1. orthorhombic cesium lead bromide: HSE06@PBE calculated smallest direct gap 3.748 eV
2. ordered Sn<sub>0.25</sub>Si<sub>0.75</sub>C (P3m1, trigonal), nitrogen at the carbon position (site 1 of 4), under -1.5% of biaxial strain in the (0001) plane (on the ordered crystal's own axes), 1 in 16: PET-OMAD-S (machine-learned potential) substitution energy -1.2 eV